DFT results

Compound  Symmetry  System  Theory  Result
rutile hafnium dioxide  -  -  DFT (PBEsol)  maximum zone-centre phonon frequency ω_max of the modelled cell 799.1 cm^-1
gallium(III) arsenide  -  -  DFT (LDA)  maximum zone-centre phonon frequency ω_max of the modelled cell 271.6 cm^-1
RbO  Immm  -  DFT (PBEsol)  maximum zone-centre phonon frequency ω_max of the modelled cell 841.6 cm^-1
IrPtO4  Pmmm  -  MACE-MPA-0 (machine-learned potential)  maximum zone-centre phonon frequency ω_max of the modelled cell 637.9 cm^-1
BAl2N3  Cm  -  DFT (PBE)  maximum zone-centre phonon frequency ω_max of the modelled cell 966.1 cm^-1
Cs4NaLiCo2F12  R3m  -  DFT (PBEsol)  maximum zone-centre phonon frequency ω_max of the modelled cell 496.9 cm^-1; maximum spin magnetic moment on a single atom 2.974 μB
La2LuScO6  P3m1  -  DFT (PBE)  maximum zone-centre phonon frequency ω_max of the modelled cell 620.7 cm^-1
Sb2SeSTe  P2/m  -  PBE+D3(BJ)  maximum zone-centre phonon frequency ω_max of the modelled cell 235.0 cm^-1; mixing energy relative to Sb2Se2Te and Sb2S2Te in the R-3m structure 0.536 meV per atom; hole effective mass (harmonic mean over directions) 0.177 mₑ; G_VRH 24.25 GPa; E_VRH 59.90 GPa; νH 0.235
CsRbSnI4Br2  I-4m2  -  DFT (PBEsol)  maximum zone-centre phonon frequency ω_max of the modelled cell 197.9 cm^-1
Ti4Ge2Ni5Si  C2  -  MACE-MPA-0 (machine-learned potential)  maximum zone-centre phonon frequency ω_max of the modelled cell 282.0 cm^-1
ordered Zn0.5Hg0.5Te  P-4m2  -  DFT (PBE)  maximum zone-centre phonon frequency ω_max of the modelled cell 135.8 cm^-1; mixing energy relative to HgTe and ZnTe in the F-43m structure 14.10 meV per atom
Se  P3121  -  PET-OMat-S+D3(BJ) (machine-learned potential)  maximum zone-centre phonon frequency ω_max of the modelled cell 224.6 cm^-1
CdHgSSe  P3m1  -  PET-OMAD-S (machine-learned potential)  maximum zone-centre phonon frequency ω_max of the modelled cell 261.3 cm^-1
ordered GaP0.5As0.5  P3m1  -  DFT (PBE)  maximum zone-centre phonon frequency ω_max of the modelled cell 344.2 cm^-1
Cd4SeS2Te  Pm  -  WC  maximum zone-centre phonon frequency ω_max of the modelled cell 281.6 cm^-1; mixing energy relative to Cd4S3Te and Cd4Se3Te in the Pmm2 structure -0.565 meV per atom
RbK2AuO  P4/mmm  -  LAK  maximum zone-centre phonon frequency ω_max of the modelled cell 249.8 cm^-1
NbWHf2O8  Pm  -  MACE-MPA-0 (machine-learned potential)  maximum zone-centre phonon frequency ω_max of the modelled cell 695.2 cm^-1
AlIn2GaTe4  I222  -  DFT (r2SCAN)  maximum zone-centre phonon frequency ω_max of the modelled cell 206.9 cm^-1
ScYO3  R3c  -  DFT (LDA)  maximum zone-centre phonon frequency ω_max of the modelled cell 660.4 cm^-1
Ta3MoWC5  Imm2  -  PET-MAD-S 1.6 (machine-learned potential)  maximum zone-centre phonon frequency ω_max of the modelled cell 626.3 cm^-1
Cs2SnBr2ClI3  Fmm2  -  PET-OMAD-S (machine-learned potential)  maximum zone-centre phonon frequency ω_max of the modelled cell 259.8 cm^-1; mixing energy relative to Cs2SnCl3I3 and Cs2SnBr3I3 in the Fmm2 structure 0.406 meV per atom
ordered SnSe0.25S0.75  Pm-3m  -  SevenNet-0 (machine-learned potential)  maximum zone-centre phonon frequency ω_max of the modelled cell 73.74 cm^-1
Al3GaP3As  Cm  -  SevenNet-0 (machine-learned potential)  maximum zone-centre phonon frequency ω_max of the modelled cell 394.2 cm^-1
ordered Al0.5Ga0.5N  -  atomically thin sheet  PET-OMat-S (machine-learned potential)  maximum zone-centre phonon frequency ω_max of the modelled cell 862.8 cm^-1